4H-carborundum, palladium on the silicon site, 4H polytype, hexagonal silicon site, q = -1, 3 unpaired spins, without phonon-carrier scattering, defect density 1e20 cm⁻³ by r²SCAN + T-matrix and Boltzmann transport (remark: this method missed its lab check on dopants that give free carriers; the defect's scattering is probably a little low; leaves out scattering by the defect's spin or reorientation) => 300 K lattice thermal conductivity k<sub>⊥c</sub> 170 W/(m K), lattice thermal conductivity along the c axis at 300 K 148 W/(m K)